Calculated properties

SiH2N(CH3)2 adsorbate on NbSi2(10-12), Si-terminated was studied in rev-vdW-DF2, where its net Bader charge on the adsorbate equals -0.43 e, its work function change on adsorption (one adsorbate per 1.53 nm²) equals -0.59 eV and its highest harmonic wavenumber of the adsorbate equals 3036 cm-1.

Within DD-r2SCAN, a C–O defect pair (C_Si–O_C) in 4H-silicon carbide (P6_3mc) (lowest-energy structure taken separately for each charge) (remark: not checked against measurements) is found to have a relaxation volume (charge 0) of -7.8 Å³, a slope of the formation energy with tensile biaxial strain in the (001) plane (charge 0) of 129 meV/%, a slope of the formation energy with tensile strain under uniaxial stress along [100] (charge 0, minimum over orientations) of -14 meV/% and a slope of the formation energy with tensile strain under uniaxial stress along [100] (charge 0, maximum over orientations) of 182 meV/%.

Within r2SCAN, H interstitial in low-density amorphous InGaZnO4 (5.53 g/cm³) (averaged across sites) (remark: a learned potential made the glass; not checked against measurements; the RPA puts such levels lower in energy; some of its traps are shallow in r2SCAN, and may ionise in a larger cell) is found to have a transition level below conduction band (+1/-1) of -0.66 eV and a transition level below conduction band (+1/-1, after any downhill hop at each charge) of -0.68 eV.

The reaction Ru(tmm)(CO)3 → Ru(tmm)(CO)2* + CO (Ru(tmm)(CO)3 = tricarbonyl(trimethylenemethane)ruthenium) at a full inhibitor layer of (dimethylamino)trimethylsilane (bound by SiMe3(NMe2) + H* → SiC3H9* + C2H7N; 2.7 per nm²) on amorphous Al2O3 with 7.2 OH per 100 Å² of surface (simulation cell cross-section 1.11 nm²) was studied in optB88-vdW//r2SCAN+rVV10 (remark: not checked against measurements; one patch of a glass that a learned potential made; the slab has a lower form), where its reaction energy (from the separated reactants to the separated products) equals 1.90 eV.

Within rev-vdW-DF2, an adlayer of AlCl on Cu(111) (0.9 nm² cell) is found to have a work function (1.1 per nm²) of 5.25 eV, a mean Bader charge per adsorbate (1.1 per nm²) of 0.80 e, a work function (6.7 per nm²) of 4.68 eV, a mean Bader charge per adsorbate (6.7 per nm²) of 0.56 e, a work function (10.0 per nm²) of 5.08 eV and a mean Bader charge per adsorbate (10.0 per nm²) of 0.60 e.

Within r2SCAN-D4//ωB97X-D3(BJ), the gas-phase dissociative ionization e⁻ + SiMe2Cl → SiMe2 + Cl⁺ + 2 e⁻ (remark: not checked against measurements) is found to have a thermochemical threshold energy at 0 K of 17.14 eV.

Ge-site-doped SiGe (F-43m) with 7.3×10²⁰ Pb atoms per cm³ (3.12% of that sublattice) (chemically ordered alloy, periodic neutral impurities, r2SCAN lattice of the undoped host, spin-orbit coupling neglected) was studied in TASK on r2SCAN geometries (remark: not checked against measurements), where its shift of the valence band edge on doping (aligned at the host's cores) equals 0.052 eV, its spectral weight kept by the valence band edge equals 97 %, its share of the valence band edge on Pb equals 3.6 %, its shift of the conduction band edge on doping (aligned at the host's cores) equals -0.004 eV, its spectral weight kept by the conduction band edge equals 98 % and its share of the conduction band edge on Pb equals 2.3 %.

Within PBE0-D3(BJ)//ωB97X-D3(BJ), F⁻ production by DEA to gas-phase CF3NF2 with NF2CF2 as the neutral fragment (parent molecule: pentafluoromethylamine) (remark: not checked against measurements) is found to have a thermochemical threshold energy at 0 K of 1.99 eV.